Simulation summary

missing O atom with 2 H atoms added, near the boundary of monoclinic HfO2(001) on amorphous SiO2, d_int = 6.2 Å (in a-SiO2, from interface #1) by r²SCAN (remark: one site in one model; not checked against measurements) → total binding energy with respect to 2 isolated H atoms (positive = stable), with the charge state held at 0 5.17 eV, binding energy (positive if bound) relative to 2 free H atoms (Fermi level at mid-gap of monoclinic HfO2) 5.17 eV, binding energy (positive if bound) relative to 2 free H atoms (Fermi level at the CBM of monoclinic HfO2) 5.17 eV
an O vacancy with added 2 H near the interface of amorphous Al2O3 on β-Ga2O3(-201), 3.3 Å into the β-Ga2O3 from interface 1 by HSE (remark: one site in one model; the passivant doesn't stay bonded at the defect; not checked against measurements) → binding energy (positive if bound) relative to 2 free H atoms (Fermi level at the VBM of β-Ga2O3) 9.41 eV
V_Si-2H complex near the Si2N2O/Si(001) interface, depth in Si = 3.5 Å, relative to interface 1 by r²SCAN (remark: one site in one model; not checked against measurements) → total binding energy with respect to 2 isolated H atoms (positive = stable), with the charge state held at -2 6.40 eV
a Si vacancy with added 2 H near the interface of HfO2/SiO2 on Si0.75Ge0.25(001) strained to Si, 3.1 Å into the Si0.75Ge0.25 from interface 1, the upper (001) face of Si0.75Ge0.25 against SiO2 by r²SCAN (remark: one site in one model; the defect moves or rebonds away from this site; not checked against measurements) → total binding energy with respect to 2 isolated H atoms (positive = stable), with the charge state held at -2 5.48 eV, binding energy relative to 2 free H atoms (positive if bound), Fermi level at mid-gap of Si0.75Ge0.25 6.21 eV, E_b(2 H), free-atom reference, positive if bound, E_F at E_C(Si0.75Ge0.25) 5.66 eV
missing nitrogen atom with 2 added hydrogen atoms near the GaN(0001)/Al2O3 interface, 0.9 Å deep in GaN, interface 2, N-face (000-1) GaN/Al2O3 by HISS (remark: one site in one model; includes a wider rearrangement of the stack; the defect moves or rebonds away from this site; an unsure charge correction; the passivant doesn't stay bonded at the defect; not checked against measurements) → binding energy relative to 2 atomic H (positive if bound), E_F = 0 at the GaN VBM 8.04 eV
near-interface O vacancy complexed with 2 H atoms at HfO2/Ge(001), depth 0.4 Å into a-HfO2 above interface 1, the upper Ge(001) face by r²SCAN (remark: one site in one model; a nearby site is lower; a lower state of another sort isn't counted; includes a wider rearrangement of the stack; a lower structure may be missing; a broken-symmetry spin state; the passivant doesn't stay bonded at the defect; not checked against measurements) → total binding energy with respect to 2 isolated H atoms (positive = stable), with the charge state held at +2 6.86 eV
missing nitrogen atom with 2 added hydrogen atoms near the GaN(0001)/Al2SiO5 interface, 1.5 Å deep in GaN, interface 1, Ga-face (0001) GaN/Al2SiO5 by HSE (remark: one site in one model; its depth differs with its charge; not checked against measurements) → total binding energy with respect to 2 isolated H atoms (positive = stable), with the charge state held at 0 4.70 eV, total binding energy with respect to 2 isolated H atoms (positive = stable), with the charge state held at -1 4.41 eV, E_b(2 H), free-atom reference, positive if bound, E_F at E_C(GaN) 4.41 eV
an N vacancy with added 2 H near the interface of Al2O3 on Al0.25Ga0.75N(0001), 1.5 Å into the Al0.25Ga0.75N from interface 1, the Ga face, (0001), of Al0.25Ga0.75N against Al2O3 by r²SCAN (remark: one site in one model; the defect moves or rebonds away from this site; includes a wider rearrangement of the stack; a lower state of another sort isn't counted; an unsure charge correction; the passivant doesn't stay bonded at the defect; its depth differs with its charge; not checked against measurements) → binding energy relative to 2 atomic H (positive if bound), E_F = 0 at the Al0.25Ga0.75N VBM 6.05 eV